Simulation summary

clean (100) surface of germanium with p(2×2) ordering of buckled dimers, Ga atom (bonded to 3 C, and to Ge of the surface) of intact adsorbed GaMe3, coverage 0.78 per nm² by HSE06 ΔSCF on r²SCAN+rVV10 geometries (remark: not checked against measurements; at best metastable, as a reacted form is lower) → XPS shift ΔE$_{B}$ of Ga 2p3/2 relative to Ga with 3 C neighbours in trimethylgallium vapour -3.01 eV
4H-SiC in P6$_{3}$mc, complex formed by an arsenic substitutional on silicon and a vanadium substitutional on silicon, 4H polytype, charge 0, spin 1, on the hexagonal site of Si and the quasi-cubic site of Si, about Cs symmetry, nucleus: As with 4 C at 1.89 to 1.94 Å, part of the defect, 3.17 Å from the atom with the most spin by DD-PBE0 on HSE06 geometries → ⁷⁵As NQCC -29.0 MHz, Voronoi spin population of the atom 0.015 electrons
second transition state in the aqueous cleavage of the Si-O bond of SiF-O at a corner of the prism Si6O9, on the edge between its two triangles, whose other corners bear H (a cluster model of SiO2) by HF2⁻, 3 further explicit waters, etchant at 1 mol/L, associative path; at this point: Si-F forms and H transfer by ωB97M-V/SMD//B3LYP-D4 → Si–O(leaving group) Wiberg bond index 0.59, partial charge on the central Si from IAO population analysis 1.92 e, IAO charge on the leaving O -1.01 e, Wiberg index for the partially formed Si-F bond 0.20
amorphous Ga2O3, reaction Ga-O + H2 → Ga-H + H-O of one molecule with one Ga-O bond, at one 1.79 Å bond picked for a low transition state, with the attacked Ga bonded to 4 O, and the leaving O to 2 Ga at an angle of 103° to the bond by r²SCAN+rVV10 (remark: not checked against measurements; a learned potential made the glass; other bonds change too; the search is unsure in glasses with a metal; includes a lasting rearrangement of the glass) → insertion energy of the intact molecule from the gas phase to a site beside the bond in the empty glass 0.09 eV
Pt(111) (clean surface), C atom (in CO; bonded to O, and to 3 Pt of the surface; one of 2 alike) of the adsorbed product of the step Co(C5H5)(CO)* → Co(C5H5)* + CO* (earlier: CoCp(CO)2 dissociates at its bond to CO), coverage 0.94 per nm² by PBEsol ΔSCF on r²SCAN+rVV10 geometries (remark: not checked against measurements; the program warned about the relaxation's electronic state; the product may have lower forms) → C 1s binding energy plus the adsorbate-free surface's work function, minus the 1s binding energy of C bonded to O and Co in gas-phase CoCp(CO)2 -1.14 eV
the gas-phase dissociative electron attachment e⁻ + YCp2Br → YCpBr + Cp⁻ by r²SCAN-D4//ωB97X-D3(BJ) (remark: not checked against measurements) → 0 K thermochemical limit for the reaction 2.71 eV
wurtzite AlN in P6$_{3}$mc, osmium substitutional on aluminum, net spin 3 μB at charge -2 and 2 μB at charge -3 by hybrid DFT (HSE06) (remark: such energies were too low in their lab check) → E$_{opt}$ (vertical), electron photoionization to the conduction band from charge -3 1.24 eV, classical (Franck-Condon) emission energy for radiative hole capture at charge -3 4.35 eV
hexagonal La$_{2}$O$_{3}$ in P$\bar{3}$m1, complex formed by an yttrium substitutional on lanthanum and a zirconium substitutional on lanthanum, charge 0, spin 1/2, about Cs symmetry, nucleus: Zr with 5 O at 2.06 to 2.13 Å, part of the defect and with the most spin by hybrid DFT (HSE06) (remark: this charge is never the stable one; the isotropic part lacks core polarization) → axial hyperfine parameter b of ⁹¹Zr (defined by A∥ = a + 2b) -7.11 MHz
cubic Y$_{2}$O$_{3}$, antimony substitutional on yttrium, on the Y site with 6 O neighbours at a mean 2.28 Å, net spin 1 μB at charge -1 and 0 μB at charge -2 by DFT (r2SCAN) (remark: one charge is never the lowest (negative U); the host also self-traps holes; such values missed their lab check) → luminescence band width at 0 K for capture of a hole by the defect with charge -2 0.45 eV
orthorhombic YF$_{3}$ in Pnma, phosphorus interstitial defect by hybrid DFT (HSE06) (remark: a lower state may be missing; a charge may not be stable; the carriers may be the host's own; the host's gap may be too narrow; this method missed its lab check) → E(3-/4-) - E$_{VBM}$ 9.80 eV, E$_{CBM}$ - E(3-/4-) 0.43 eV, E(4-/5-) - E$_{VBM}$ 10.00 eV, E$_{CBM}$ - E(4-/5-) 0.22 eV
inward migration of H at the NiAl(100) surface with Al termination, the most weakly bound atom of an adsorbed layer of 10.6 H atoms/nm² (7 per cell), with the others left on the surface, from its most stable site on the surface to that up to 2.15 Å deep, no tunneling by r²SCAN+rVV10 + harmonic transition-state theory on rescaled rev-vdW-DF2 geometries and vibrations (remark: not checked against measurements) → log10 of the rate coefficient in 1/s at 200 °C 5.0, log10 of the rate coefficient in 1/s at 300 °C 6.3, log10 of the rate coefficient in 1/s at 400 °C 7.3
an antiparallel bilayer of Bi2SeTe2 in AbCaB CbAcB stacking, sites lettered from the bottom, anions in capitals by r²SCAN+rVV10 (remark: not checked against measurements) → VBM energy at 0.08 of the way from Γ to K, with the vacuum level above the slab set to zero -5.392 eV, projected weight of the highest-energy valence band state on layer 1 from the bottom 51 %, projected weight of the highest-energy valence band state on layer 2 from the bottom 49 %, Γ-valley conduction band edge E$_{c}$ relative to the vacuum level on the upper side -4.519 eV, wavefunction weight on layer 1 from the bottom at the conduction band edge E$_{c}$ 47 %, wavefunction weight on layer 2 from the bottom at the conduction band edge E$_{c}$ 53 %
H$_{3}$PO$_{4}$-assisted aqueous reaction of H2O with the ring cluster SiF$_{2}$NH(SiH$_{2}$NH)$_{3}$ (a model of silicon nitride) that breaks the Si–N bond of SiF$_{2}$-NH, 3 further explicit waters, etchant at 1 mol/L, associative path by PBE0-D3(BJ)/SMD//B3LYP-D4 (remark: this method missed its lab check; in ωB97M-V/SMD it lies below a neighboring minimum, so is no barrier from that side) → relative Gibbs free energy of TS5 (2 H transfers, 25 °C, separated reactants = 0) -17.8 kJ/mol, Gibbs energy of the sixth transition state relative to the separated reactants (3 H transfers, 25 °C) 15.6 kJ/mol
diffusion of the pair of substitutional Cl and a vacancy on Cu sites along the Σ5 (310)[001] symmetric tilt grain boundary in θ-CuAl2 by DFT (r2SCAN) (remark: not checked against measurements; a lower path may exist) → activation energy for migration along [001] 1.65 eV
bare Cu(110), ordered monolayer of the thiol C8H18S (R-SH → RS* + ½ H2, R = octyl) by rev-vdW-DF2 (remark: this kind of calculation missed its lab check; without the metal adatoms that real thiolates bind) → most stable coverage by energy per molecule (among 3.72, 4.46 and 5.58) 5.58 molecules/nm²
otherwise adsorbate-free InAs(110) surface, reaction C2H5* + H* → C2H6(g) (recombinative desorption) at two top atoms that face each other across a trough (In-C2H5 and As-H), 1.57 nm² cell by r²SCAN+rVV10 → QTAIM (Bader) charge of the reacting In atom at the transition state 0.86 e, QTAIM (Bader) charge of the reacting As atom at the transition state -0.64 e, QTAIM (Bader) charge of the reacting H atom at the transition state 0.08 e, QTAIM (Bader) charge of the reacting C atom at the transition state -0.37 e
bare CoSi2(111), ending in a Si-Co-Si trilayer, ordered monolayer of the amine C6H7N (R-NH2 → RNH2*, R = phenyl), 4.1 molecules per nm², 2 per cell by rev-vdW-DF2 (remark: this kind of calculation missed its lab check; such tilts were far too large; not every molecule is bonded to the surface) → mean chain tilt from the substrate normal 39 deg
Si–Si scission by aqueous HF/H$_{3}$O⁺ in Si(SiH$_{3}$)$_{2}$F-SiH$_{3}$ (Si cluster model), 3 further explicit waters, etchant at 1 mol/L, its parts already together, associative path by LC-ωPBE-D3(BJ)/SMD//B3LYP-D4 (remark: this method missed its lab check) → Gibbs free energy barrier at 25 °C (largest rise from the reactants or any preceding minimum) 147.9 kJ/mol, common logarithm of the transition-state theory (TST) rate per bond per second with 1 molar pre-associated etchant at 25 °C -13.1
F-terminated α-Al$_{2}$O$_{3}$(0001) (10.2 F/nm²), ligand transfer F* + SiCl3(CH3) → Cl* + SiFCl2(CH3), which hands Cl to a top Al atom (originally bonded to 2 O and 2 F), 1.37 nm² cell by transition-state theory on r²SCAN+rVV10 (remark: this method missed its lab check on barriers; the barrier may be largely the molecule's release from another site; the starting site has a lower form) → log10 of the rate per vacant site in s⁻¹ for barrier crossing from the gas phase, 1 Torr and 150 °C -0.9, log10 of the rate per vacant site in s⁻¹ for barrier crossing from the gas phase, 1 Torr and 250 °C -0.6, log10 of the rate per vacant site in s⁻¹ for barrier crossing from the gas phase, 1 Torr and 350 °C -0.4, lg(k/s⁻¹) at 150 °C, reactant already adsorbed 5.3, lg(k/s⁻¹) at 250 °C, reactant already adsorbed 6.6, lg(k/s⁻¹) at 350 °C, reactant already adsorbed 7.5
Ta(110) (clean surface), Si atom (in C3H9Si; bonded to 3 C, and to 3 Ta of the surface) of the adsorbed product of the step SiHMe3 → SiMe3* + H*, coverage 0.81 per nm² by PBEsol ΔSCF on r²SCAN+rVV10 geometries (remark: not checked against measurements; the product may have lower forms) → core-level Si 2p3/2 binding-energy shift (relative to Si bonded to H and 3 C in gaseous SiHMe3, after adding the adsorbate-free surface's work function) -1.23 eV
amorphous In-Zn oxide (In:Zn = 5:1), O atom (neighbours In at 2.07 Å (which has 5 O), In at 2.08 Å (5 O), In at 2.08 Å (6 O)), defect-free, quenched sample 6 by LAK ΔSCF on r²SCAN geometries (remark: not checked against measurements; a learned potential made the glass) → O 1s XPS binding energy shift vs. the mean over O atoms in the defect-free film -0.15 eV
pristine GaAs(110), C atom (bonded to 2 H, O and C; one of 4 alike) of intact adsorbed Si(OEt)4, coverage 0.74 per nm² by HSE06 ΔSCF on r²SCAN+rVV10 geometries (remark: not checked against measurements; less sure, as electrons probably drifted into a level that the hole pulls down) → C 1s binding energy shift relative to gas-phase Si(OC2H5)4 (C bonded to 2 H, O and C) -0.30 eV
TiN(111), with a full layer of NH in the places of the next N, reaction N-Ti(C5H5)(NMe2)2* + NH3 → N-Ti(C5H5)(NH2)(NMe2)* + HNMe2 (co-reactant's ligand exchange; following N-H* + TiCp(NMe2)3 → N-Ti(C5H5)(NMe2)2* + HNMe2; the grafted Ti is bonded to one N of the surface), 0.93 nm² cell by RPBE//r²SCAN+rVV10 (remark: not checked against measurements) → binding energy before reaction (negative if bound) -0.31 eV, energy change on going from the separated reactants to the separated products -0.74 eV, E$_{rxn}$ at the most stable site found (separated products vs. separated reactants) -0.97 eV, energy of reaction from isolated reactants to adsorbed products, before any product desorbs -0.37 eV, energy required to desorb the gaseous product -0.37 eV
a 4-atom Re cluster on bare monoclinic HfO2(-111), lowest form found, unreacted with the surface by r²SCAN+rVV10 (remark: this method missed its lab check; rests on an intact structure that is metastable against reacting with the surface) → average adatom–adatom binding energy per atom of the cluster, isolated-adatom reference (positive = attractive) 2.73 eV, energy to remove one atom from the cluster as an isolated adatom 3.97 eV, energy per atom relative to the bulk metal 3.17 eV, E$_{b}$ = (E$_{slab}$ + n E$_{atom}$ − E$_{cluster}$/slab)/n 4.79 eV, ΔE of fission into supported clusters of size 2 and 2 4.60 eV
breakdown of CHC(O)CO already adsorbed on iridium (100) into CHCO* and CO* by harmonic transition-state theory on rev-vdW-DF2 (remark: this method missed its lab check on barriers) → log10(k$_{1}$/s⁻¹), forward step, T = 200 °C 12.5, log10(k$_{1}$/s⁻¹), forward step, T = 300 °C 12.6, log10(k$_{1}$/s⁻¹), forward step, T = 400 °C 12.7, log₁₀(k_−1/s⁻¹), reverse step, per site with θ = 1 for each reacting adsorbate, T = 300 °C -1.3
fluorinated bixbyite In$_{2}$O$_{3}$(111) at a bridging F coverage of 3.4 nm⁻², etch step *InF2 + *O + HF(g) + H2O(g) → *InF2-F + *O-H + H2O(g) (HF splitting its H-F bond over InF2 and O, with H2O as the proton's relay), 1.78 nm² cell by r²SCAN+rVV10 (remark: not checked against measurements) → simultaneous adsorption energy of both reactant molecules (below zero when bound) -1.76 eV, ΣE(isolated products) − ΣE(isolated reactants) -1.12 eV, ΔE$_{rxn}$ from isolated reactants to adsorbed products (before desorption) -1.75 eV, E$_{des}$ of the gaseous product 0.63 eV
InP in F-43m, recoiling P atom, bonded to 4 In, 144-atom cell at 0 K, kicked along [-0.08 -1 -0.75], 33° from pointing at a bonded neighbour, on a line that passes 0.7 Å from the P atom 4.1 Å ahead, one trajectory after a recoil of 15.7 eV by r²SCAN molecular dynamics → E$_{pot}$(t = 39.76 fs) − E$_{pot}$(perfect crystal) 7.24 eV, E$_{pot}$(t = 57.42 fs) − E$_{pot}$(perfect crystal) 9.72 eV, E$_{pot}$(t = 87.62 fs) − E$_{pot}$(perfect crystal) 8.53 eV, E$_{pot}$(t = 131.04 fs) − E$_{pot}$(perfect crystal) 11.21 eV, E$_{pot}$(t = 193.65 fs) − E$_{pot}$(perfect crystal) 12.15 eV, E$_{pot}$(t = 292.79 fs) − E$_{pot}$(perfect crystal) 10.65 eV
β-Si$_{3}$N$_{4}$(0001) slab terminated by 6.0 NH$_{2}$ and 6.0 NH per square nanometer of surface, O atom (in a molecule with no bond to the surface; bonded to C and Si; accepting an H bond from N; one of 3 alike) of intact adsorbed SiPh(OMe)3, coverage 0.67 per nm² by r²SCAN ΔSCF on r²SCAN+rVV10 geometries (remark: its lab check passed, but had no case like this) → E$_{B}$(O 1s) (adsorbate-free surface E$_{vac}$ = 0, calibrated to one experimental line) 537.04 eV
ZrN in Fm$\bar{3}$m, iridium diffusion by exchange with a vacancy, on Zr's site, paired with a vacancy of Zr by DFT (r2SCAN) → QTAIM (Bader) net atomic charge of Ir at the saddle point -0.27 e, magnetic moment of Ir at the transition state 0 Bohr magnetons, relaxation volume at the saddle point 5.7 Å^3, nearest iridium-nitrogen distance at the transition state 2.02 angstrom, nearest iridium-zirconium distance at the transition state 2.58 angstrom
amorphous In-Ga oxide (In:Ga = 1:2), Ga atom (bonded to 5 O; 2.33 Å from the defect) at an O vacancy with one H 4.3 Å away (charge +1; as H on metal; the missing O was bonded to 1 In and 2 Ga; the metals nearest to the vacant site are Ga at 1.9 Å, In at 2.0 Å, Ga at 2.3 Å, In at 2.9 Å and Ga at 3.5 Å) by HSE06 on r²SCAN geometries (remark: such values missed their lab check; a learned potential made the glass) → gallium-71 quadrupolar coupling C_Q 10.1 MHz
carbon-doped cubic BN (space group F-43m), 6.25% B-site substitution, 5.3×10²¹ cm⁻³, periodic array of neutral dopants, at the undoped r2SCAN lattice, site symmetry 3m, no spin-orbit coupling by LAK on r²SCAN geometries (remark: not checked against measurements; the valence band edge is ill-defined) → mean energy of the minority-spin C p level in the conduction band (above the valence band edge) 5.81 eV, bottom of the minority-spin C p level in the conduction band (above the valence band edge) 5.16 eV, top of the minority-spin C p level in the conduction band (above the valence band edge) 6.05 eV, filling of the minority-spin C p level in the conduction band 0.0 %, share on C of the minority-spin C p level in the conduction band 44 %
gas-phase protolysis Pt(acac)2 + HN(CH3)2 → Pt(N(CH3)2)(acac) + Hacac, Hacac: acetylacetone (enol), acac: acetylacetonate by PBE0-D3(BJ)//ωB97X-D3(BJ) (remark: the same calculation in ωB97M-V missed its lab check on transition metals' reaction enthalpies; a species has a lower, rearranged form) → enthalpy of reaction at 298 K 132.2 kJ/mol